First-principles data

Li3AsO4 in #121 by r2SCAN => static relative permittivity 5.5
CsRbLi2Te2 in #99 by r2SCAN => static relative permittivity 8.3
H2MgO2 in #8 by r2SCAN+D3(BJ)-ATM => static relative permittivity 6.1 [measured: H2MgO2 (brucite, P-3m1): static permittivity 8.9]
Li3MoO3F3 in #146 by r2SCAN => static relative permittivity 9.7
K2Rb2SeSO6 in #156 by r2SCAN => static relative permittivity 7.4
SiN3Cl in P21/m by r2SCAN => static relative permittivity 6.1
RbKAuAs in Ama2, at 6 GPa by r2SCAN (remark: doubtful) => static relative permittivity 10.3
FrCsAgAlCl6 in #216 by PBEsol => static relative permittivity 9.4
LiTiRuP in #216 by PBEsol => static relative permittivity 35.0
Mg4ZnCdO6 in C2/m by r2SCAN => static relative permittivity 15.4
NaBeSb in P63/mmc by PBEsol => static relative permittivity 14.6
Cd2Zr3O8 in #12, -2.4% uniaxial strain along [001] by PBEsol => static relative permittivity 18.9
SbInSe3 in R3c by PBEsol (remark: doubtful) => static relative permittivity 47.9
Rb2TiF4Cl2 in C2/m by PBEsol => static relative permittivity 8.2
AgPN2 in I-42d by r2SCAN => static relative permittivity 11.2
Na2BaSrP2 in #115 by PBEsol => static relative permittivity 10.8
NaAg3HfS4 in P-43m, +2.25% shear strain between [001] and [110] by PBEsol => static relative permittivity 7.1
15R-SiC, at 15 GPa by r2SCAN => static relative permittivity 9.7 [measured: SiC (15R, R3m) at ambient pressure: static permittivity 9.7 (in the basal plane)]
CdZnSSe in #6 by PBEsol (remark: doubtful) => static relative permittivity 10.1
Rb2TeS2 in Cmc21, +1% biaxial strain in the (001) plane by PBEsol (remark: doubtful) => static relative permittivity 11.7
NaCl2F in #123 by PBEsol (remark: doubtful: two programs disagree under PBEsol) => static relative permittivity 9.8
K2PdH2 in #139 by r2SCAN => static relative permittivity 8.9
Fr2NbSeCl5 in #107, -1.5% uniaxial strain along [001] by PBEsol => static relative permittivity 7.3
GaAlS3 in #9, +1.5% uniaxial strain along [001], other dimensions held by PBEsol => static relative permittivity 9.8
CaLu2SnO6 in #146 by r2SCAN+D3(BJ) => static relative permittivity 12.0
Ga2Al5P7 in Imm2 by PBEsol => static relative permittivity 11.1
InSbF6 in #12, +0.75% shear strain between [100] and [010] by PBEsol => static relative permittivity 9.2
ZnCd2Al2Te6 in P1 by r2SCAN => static relative permittivity 9.9
La2GeMoO8 in #82 by r2SCAN => static relative permittivity 16.5
tetragonal BaWO4, at 3 GPa by PBEsol => static relative permittivity 9.2 [measured: BaWO4 (I41/a) at ambient pressure: static permittivity 8.2 (ceramic, microwave frequency, sintered)]
KF2 in R-3m by r2SCAN+D3(BJ)-ATM => static relative permittivity 6.9
Mg2CdZnO4 in #166 by N12 => static relative permittivity 16.7